Q: What does PBEsol+SOC give for lanthanum rhodium platinum boride (LaRh2PtB) [P4/mmm, #123] (fixed YRh2PtB cell)?
A: The calculated VBM–CBM gap is 0.00 eV.

Task: estimate the MACE-MPA-0 (machine-learned potential) result for BaSrTa4O12 [P2/m].
Answer: Hill shear modulus 63.03 GPa, VRH Young's modulus 162.7 GPa, largest normal-mode wavenumber at the simulation cell's Brillouin-zone center 821.4 cm^-1, isotropic Poisson ratio (VRH) 0.290, aggregate compressional wave velocity VP 5.330 km/s and transverse wave speed cT in a polycrystalline solid 2.897 km/s

Q: What does r²SCAN give for ordered MgMnS1.5Se0.5 [R3m, #160] (remark: not the ground state; doubtful)?
A: The electron effective mass m* is 1.86 mₑ.

Task: estimate the PBEsol+D3(BJ) result for lithium silver gallium oxide (LiAg2Ga3O6) [C2/m, #12].
Answer: electron effective mass m* 0.42 mₑ